Compound & Symmetry & Case & Method & Result \\
\hline
tetragonal MgPbO2 & P4mm & two-dimensional structure, layer count 2 & HSE06@PBE & computed lowest direct bandgap 3.293 eV \\
tetragonal CdAs2 & I4122 & Ga_Cd, on 1 of 8 sublattice sites & PBEsol & substitutional energy 0.20 eV \\
trigonal Hf2TaNbN4 & P3m1 & neutral v_Hf (site 2 of 2), supercell size: 32 atoms & r2SCAN & density of electronic states g(E) within roughly 0.4 eV on either side of the Fermi level 0.283 states/eV per atom \\
trigonal GeSi4C & P3m1 & (11-20) face, 7.3 Å thick film & PBEsol & surface energy per unit area 1.22 J/m² \\